Simulation summary

Calculations on N at the O position in tetragonal CdO (No. 140) (substituted fraction x = 1/16) with DFT-r2SCAN yield a substitution energy of 4.77 eV.